First-principles data

YFe2Ga2C (#123), +3% biaxial strain in the (001) plane
functional: SOGGA
remark: without LO-TO splitting
top zone-centre optical mode: 463 cm-1

CsScSTe (#160)
functional: r²SCAN
remark: without LO-TO splitting
top zone-centre optical mode: 282 cm-1

TiS (titanium(II) sulfide) (#194), -2.4% biaxial strain in the (10-10) plane, other dimensions held
functional: MACE-MPA-0 (machine-learned potential)
remark: without LO-TO splitting
top zone-centre optical mode: 383 cm-1

MgY3C (#221)
functional: r²SCAN
remark: without LO-TO splitting
top zone-centre optical mode: 256 cm-1

Fr2RbH3 (#139), -3% biaxial strain in the (100) plane
functional: PBEsol
remark: without LO-TO splitting
top zone-centre optical mode: 687 cm-1

MoNiAl2 (#123)
functional: SevenNet-l3i5 (machine-learned potential)
remark: doubtful: it relaxed to a cell whose proportions differ from the given one's by over 8%; without LO-TO splitting
top zone-centre optical mode: 360 cm-1

MgSnP2 (#122)
functional: r²SCAN
remark: without LO-TO splitting
top zone-centre optical mode: 365 cm-1

CuAl2-type Ta2Ni
functional: PBEsol
remark: without LO-TO splitting
top zone-centre optical mode: 346 cm-1